Calculated properties

When C3H9Li2NO7S in #2 is calculated with r²SCAN+rVV10, the nearest-neighbour O–H distance is 0.97 angstrom, the nearest-neighbour N–H distance is 1.03 angstrom, the nearest-neighbour C–H distance is 1.09 angstrom, the nearest-neighbour C–O distance is 1.26 angstrom, the nearest-neighbour O–S distance is 1.46 angstrom and the nearest-neighbour Li–O distance is 1.88 angstrom.
We ran r²SCAN on Rh2PtSb in Immm and found that its mean atoms-in-molecules (AIM) basin volume for Rh is 14.9 Å3, its mean atoms-in-molecules (AIM) basin volume for Pt is 17.1 Å3 and its mean atoms-in-molecules (AIM) basin volume for Sb is 15.6 Å3.
We ran r²SCAN on PdNb4Se8 in #194 and found that its D(EF) is 0.66 per eV per atom.
When Sc3Cu4Ge2Si2 in #71 is calculated with r²SCAN, the Sc 3d partial density of states at the Fermi level per eV per Sc atom is 0.32, the Cu 3d partial density of states at the Fermi level per eV per Cu atom is 0.069, the Ge 4s partial density of states at the Fermi level per eV per Ge atom is 0.004, the Ge 4p partial density of states at the Fermi level per eV per Ge atom is 0.074 and the Si 3p partial density of states at the Fermi level per eV per Si atom is 0.20.
We ran r²SCAN on Ba2CuTaO6 in #225 and found that its Ba 5p PDOS per atom integrated over occupied states is 5.9, its centroid of the occupied Ba 5p PDOS (E_VBM = 0) is -10.00 eV, its Cu 3d PDOS per atom integrated over occupied states is 8.9, its centroid of the occupied Cu 3d PDOS (E_VBM = 0) is -3.44 eV, its Ta 5d PDOS per atom integrated over occupied states is 2.5 and its centroid of the occupied Ta 5d PDOS (E_VBM = 0) is -3.33 eV.
We ran r²SCAN on Sc3RhPd2 in #123 and found that its modulus of rigidity (G) is 39.6 GPa, its modulus of elasticity is 108 GPa, its Poisson's ratio (μ) is 0.36, its density is 7.16 g/cm3, its inverse volume compressibility is 130 GPa and its universal anisotropy index A^U is 0.31.
We ran r²SCAN on LaRuAsN in #129 and found that its Vzz(La) is -17.6 ×10²¹ V/m², its EFG asymmetry parameter η at the La site is 0.00, its magnitude of the La quadrupole coupling constant is 87.5 MHz, its highest La NQR frequency is 18.8 MHz, its Vzz(Ru) is 3.61 ×10²¹ V/m² and its EFG asymmetry parameter η at the Ru site is 0.00.
When Sc6RuZn5 in Cmmm is calculated with r²SCAN, the unscreened Drude plasma frequency ħω_p is 3.48 eV, the minimum Drude plasma frequency over polarization directions is 3.27 eV, the lowest volume plasmon energy Ep is 13.43 eV, the solar absorptance of an opaque sample is 47 %, the visible transmittance T_vis at a film thickness of 10 nm is 27 % and the hyperbolic bandwidth is 0.00 eV.